[PBEsol] chalcopyrite CuBSe2, (100) biaxial strain, ε∥ = -4.5%, ε⊥ = 0: lowest optical phonon frequency at Γ (imaginary shown as negative) = 55.22 cm-1
[r2SCAN] Sn7C in Pm, +1.8% shear strain between [001] and [010]: lowest optical phonon frequency at Γ (imaginary shown as negative) = 27.14 cm-1
[PET-MAD-S 1.6 (machine-learned potential)] MgCdZn3O5 in Imm2: lowest optical phonon frequency at Γ (imaginary shown as negative) = 63.27 cm-1, isotropic average of the lattice thermal conductivity tensor at 300 K = 19.99 W/m·K, direction-averaged lattice contribution to the thermal conductivity at 300 K with every element isotopically pure = 21.41 W/m·K
[r2SCAN+D4] orthorhombic RbNaAuBi in Ama2: lowest optical phonon frequency at Γ (imaginary shown as negative) = 27.53 cm-1